Calculated properties

DFT-r2SCAN predicts that Sc3P2S (Immm, no. 71) has an absorption of a small sphere in water (400 to 700 nm) of 12 μm²/μm³ and an absorption of a small sphere in water (700 to 1350 nm) of 15 μm²/μm³.

DFT-r2SCAN predicts that Li4AgGaAl2 (P-4m2, no. 115) has an absorption of a small sphere in water (400 to 700 nm) of 16 μm²/μm³ and an absorption of a small sphere in water (700 to 1350 nm) of 8.0 μm²/μm³.

DFT-r2SCAN gives PbNbS2 (P63/mmc, no. 194) an absorption of a small sphere in water (400 to 700 nm) of 14 μm²/μm³ and an absorption of a small sphere in water (700 to 1350 nm) of 8.8 μm²/μm³.

DFT-r2SCAN gives PdAg3 (I4/mmm, no. 139) an absorption of a small sphere in water (400 to 700 nm) of 28 μm²/μm³ and an absorption of a small sphere in water (700 to 1350 nm) of 5.0 μm²/μm³.

r2SCAN+rVV10 gives La4BiTeS2 (Imma) an absorption of a small sphere in water (400 to 700 nm) of 14 μm²/μm³ and an absorption of a small sphere in water (700 to 1350 nm) of 16 μm²/μm³.

DFT-r2SCAN predicts that Cs2CdF5 (P4/mmm, no. 123) has an absorption of a small sphere in water (400 to 700 nm) of 15 μm²/μm³ and an absorption of a small sphere in water (700 to 1350 nm) of 3.4 μm²/μm³.

r2SCAN+rVV10 gives NbNi2TeSe2 (P21/m, no. 11) an absorption of a small sphere in water (400 to 700 nm) of 12 μm²/μm³ and an absorption of a small sphere in water (700 to 1350 nm) of 4.4 μm²/μm³.

DFT-r2SCAN gives Ni2HfAl (P63/mmc, no. 194) an absorption of a small sphere in water (400 to 700 nm) of 14 μm²/μm³ and an absorption of a small sphere in water (700 to 1350 nm) of 7.6 μm²/μm³.

DFT-r2SCAN gives TiCo2Zn (Fm-3m, no. 225) an absorption of a small sphere in water (400 to 700 nm) of 9.4 μm²/μm³ and an absorption of a small sphere in water (700 to 1350 nm) of 4.8 μm²/μm³.

DFT-r2SCAN predicts that V2RhPd2 (I4/mmm, no. 139) has an absorption of a small sphere in water (400 to 700 nm) of 9.5 μm²/μm³ and an absorption of a small sphere in water (700 to 1350 nm) of 3.2 μm²/μm³.

DFT-r2SCAN gives SrCu4Sn2 (I4/mcm) an absorption of a small sphere in water (400 to 700 nm) of 15 μm²/μm³ and an absorption of a small sphere in water (700 to 1350 nm) of 7.8 μm²/μm³.

DFT-r2SCAN predicts that La8Zn2Al (C2/m, no. 12) has an absorption of a small sphere in water (400 to 700 nm) of 15 μm²/μm³ and an absorption of a small sphere in water (700 to 1350 nm) of 3.7 μm²/μm³.

DFT-r2SCAN gives Sc3Pd2Au2 (C2/m, no. 12) an absorption of a small sphere in water (400 to 700 nm) of 17 μm²/μm³ and an absorption of a small sphere in water (700 to 1350 nm) of 7.2 μm²/μm³.

DFT-r2SCAN gives YRhGa4Al (P4/mmm, no. 123) an absorption of a small sphere in water (400 to 700 nm) of 14 μm²/μm³ and an absorption of a small sphere in water (700 to 1350 nm) of 5.3 μm²/μm³.

DFT-r2SCAN predicts that Fe2WAl (P4/mmm) has an absorption of a small sphere in water (400 to 700 nm) of 12 μm²/μm³ and an absorption of a small sphere in water (700 to 1350 nm) of 4.7 μm²/μm³.

DFT-r2SCAN gives La5IrAg2 (Pbam) an absorption of a small sphere in water (400 to 700 nm) of 25 μm²/μm³ and an absorption of a small sphere in water (700 to 1350 nm) of 5.0 μm²/μm³.